Task: estimate the DFT-r2SCAN result for orthorhombic SnMgCaPBr3 in Pmmm, no. 47 (remark: doubtful: the cell and its end members may not have kept one structure).
Answer: excess enthalpy over a mechanical mixture of P4/mmm Mg2SnPBr3 and P4/mmm Ca2SnPBr3 14.64 meV/atom